Computed values

[r²SCAN+U] Mo₂FeRbO₈ [P3̄]: density = 3.72 g/cm³
[r²SCAN+U] Ni₃O₄ [I4/mmm]: density = 6.01 g/cm³, energy above competing phases = 188 meV/atom, states at Fermi level = 0.35 per eV per atom
[PBE0] KDy(CO3)2 [C2/c] (remark: 4f levels left out): calculated least direct gap = 6.97 eV
[r2SCAN meta-GGA] Ba3ZnTa2O9 [P-3m1]: volume = 13.8 Å³ per atom